Simulation summary

crystal  system  theory  remark  result
Ta(NtBu)(NEt2)3 adsorbed on bare Co(0001)  coverage 0.68 per nm², intact  r2SCAN+rVV10  partly dissociated, with a bond stretched by over 18%  net Bader charge of the adsorbate -0.11 e; change in work function on adsorption (ΔΦ) -1.48 eV; absolute value of the Hirshfeld magnetic moment on the adsorbate 0.17 Bohr magnetons
Ta(CH3)2(NH2)Cl2 adsorbate on an ε-TaN(10-11) slab with N termination  -  rev-vdW-DF2  some starts fell apart, so it may be short-lived  net Bader charge of the adsorbate -0.77 e; work function change upon adsorption at one adsorbate per 1.12 nm² 0.47 eV; maximum harmonic vibrational wavenumber of the adsorbate 3432 cm-1